DFT results

At the r2SCAN level, Sc substituting for Ti (site 2 of 3) in TaTi3Si4 (space group Pmmm) (1 in 12) shows an energy of substitution of 0.4 eV. At the SCAN level, a vanadium dopant on a titanium site (site 1 of 2) in orthorhombic HfZrTi₂O₈ (space group No. 35) (25% V-doped) shows a total magnetic moment per cell of 1 μB and a largest on-site spin moment of 0.971 μB. At the PBE level, TiTaSi4 (space group P21/m) shows a theoretical band gap of 0.0 eV. At the PBE level, tetragonal LuScS₂ (space group No. 123) shows a cell volume per atom of 19 Å³ per atom.